When the Vac_Ga–Se_As complex in cubic gallium arsenide (charge state 0, S = 1, approximately Cs symmetry) is calculated with hybrid DFT (HSE06) (remark: the ground state is unsure), the total net spin on arsenic atoms is 1.71 electrons, the total net spin on gallium atoms is 0.28 electrons and the total net spin on selenium atoms is 0.01 electrons.